Simulation summary

crystal  symmetry  system  theory  remark  density of states within about 0.4 eV of the Fermi level [states/eV per atom]
Nb2Ti2CN3  Cmmm  neutral V_Ti, simulation box of 32 atoms  GGA-PBEsol  -  0.336
Ti7WC4  R3m  B_C (next to 6 Ti), sublattice concentration 1/8  r²SCAN  doubtful: the average over energy may be far from the value at the Fermi level itself, and can even change the other way  0.562